First-principles data

* amorphous InGaZnO₄ with a low mass density of 4.75 g cm⁻³, O atom (bonded to 2 In, 1 Ga and 1 Zn; 2.83 Å from the defect) at interstitial H (charge +1; as a hydroxyl; nearest metals Zn at 2.5 Å, In at 2.6 Å, Ga at 2.6 Å, Zn at 2.6 Å and Zn at 2.8 Å): r2SCAN meta-GGA (remark: such values missed their lab check; a learned potential made the glass; includes a lasting rearrangement of the glass) C_Q(¹⁷O) 3.20 MHz, EFG tensor asymmetry 0.43